Calculated properties

Cu-Zr compound CuZr2 (space group C2/m), (110) surface plane, 6.0 Å slab
functional: PBEsol
E_vac − EF: 3.46 eV

WGeSi (space group I4mm), (110) surface, 6.9 Å film
functional: rev-vdW-DF2
E_vac − EF: 4.58 eV

AgAl (space group R-3m), (10-11) surface, 5.1 Å film
functional: PBE
E_vac − EF: 4.28 eV

ordered Ta0.5Nb0.5Se4 (110) (space group P422), 8.3 Å slab
functional: PBEsol
E_vac − EF: 4.05 eV

WMoN (tungsten molybdenum nitride) (space group P2/m), (110) surface plane, 7.4 Å slab
functional: r2SCAN
E_vac − EF: 4.02 eV

Tl2VCS (space group P-6m2), (11-20) surface, 6.9 Å film
functional: r2SCAN
E_vac − EF: 3.39 eV

C2 Hf3 N1, (001) surface slab, thickness ≈ 14 Å, Si substituted for the outermost C
functional: PBEsol
E_vac − EF: 4.24 eV

W2MoSi6 (tungsten molybdenum silicide) (space group C222), (001) surface plane, 13.2 Å slab
functional: r2SCAN
E_vac − EF: 4.20 eV

Ge1 Ni1 Si1, (110) surface slab, thickness ≈ 8 Å, V substituted for the outermost Si
functional: PBEsol
E_vac − EF: 4.44 eV

iron diantimonide (001) (space group Pnnm), 6.2 Å slab
functional: PBEsol
remark: doubtful
E_vac − EF: 4.34 eV

V-Mo-Pt compound VMoPt4 (space group C2/m), (100) surface plane, 16.8 Å slab
functional: LDA
E_vac − EF: 5.36 eV

MoGeSi (space group Cmcm), (001) surface, 4.6 Å film
functional: r2SCAN
E_vac − EF: 4.36 eV